Formula & Space group & Functional & Remark & Ordering temperature by the fit to orders [K] \\
\hline
VSI & Pnma & r²SCAN+rVV10 fit to orders, Monte Carlo & from a model that lacks a coupling along its rows & 306 \\
CrSeBr & Pmmn & r²SCAN+rVV10 fit to orders, Monte Carlo & - & 195 \\
Cr2Se2IBr & Imm2 & r²SCAN+rVV10 fit to orders, Monte Carlo & - & 63 \\